r²SCAN run on CuYbSb (P6_3/mmc) finished: occupied Sb 5s band centre relative to EF = -10.48 eV, 5p orbital population per Sb atom (occupied states) = 3.9, occupied Sb 5p band centre relative to EF = -3.52 eV
r²SCAN run on Y4N3 (I4/mmm) finished: NN Y–N separation = 2.35 angstrom
r2SCAN+U+rVV10 run on CaMn(HAsO4)2·2H2O (P-1) finished: mean Mn spin magnetic moment including the spin polarization it induces = 5 μ_B
r²SCAN run on NbPd3Al2 (P4/mmm) finished: wavelength of the reflectance dip = 480 nm, dip reflectance = 39 %